First-principles data

Au (111) on a NdAlO3 (11-20) substrate; r²SCAN+rVV10; shortest interatomic distance across the interface: 2.36 Å; dipole-induced potential shift at the interface: 0.725 eV
ZnTe (110) on a CuInTe2 (110) substrate; r²SCAN+rVV10 with HSE06 band edges; band offset VBM(ZnTe) − VBM(CuInTe2): -0.371 eV; band offset CBM(ZnTe) − CBM(CuInTe2): 0.832 eV